Calculated properties

orthorhombic PbSe2 (lead diselenide) (space group Pbcn); HSE; calculated minimum direct band gap: 0.861 eV; median of the optical transition energies: 3.447 eV
NaSnF2Br (space group P21/m); HSE; calculated minimum direct band gap: 4.243 eV; mh* (harmonic average over directions): 1.309 mₑ
K3Li2Nb5O15 (space group P4/mbm); r²SCAN+rVV10; calculated minimum direct band gap: 2.650 eV [experiment: K3Li2Nb5O15 (P4bm): band gap 3.2 eV (298 K)]
trigonal Be3Hg3SeTe5 (space group P3m1), +2% [0001] uniaxial strain; MN12-SX; calculated minimum direct band gap: 0.221 eV